Task: estimate the DFT (PBEsol) result for the point defect Si(C) in C1 Li1 O2 in P2_1/c (6.25% Si-doped).
Answer: lattice constant a 4.201 Å, lattice constant b 4.625 Å, lattice constant c 9.969 Å, mean distance from the doped site to its 2 nearest neighbours 1.552 Å and change in volume per atom 2.947 %

Task: estimate the r2SCAN meta-GGA result for a Sc2 Zn1(100) slab in Pnma (12.3-Å-thick slab).
Answer: density of states within about 0.2 eV of the Fermi level 0.745 states/eV per atom

Task: estimate the HISS result for a two-dimensional (2D) nanosheet of Ca1 I1 Te1 Tl1 (remark: doubtful).
Answer: ionization energy 6.7 eV

Q: What does SCAN+rVV10 give for zinc gallium selenide (ZnGa2Se4) in P-42m?
A: The calculated widest gap near the Fermi level is 1.522 eV and the calculated gap between filled and empty levels is 1.522 eV.
Experimentally, ZnGa2Se4 (phase not stated) has a band gap of 2.2 eV (298 K, approximate).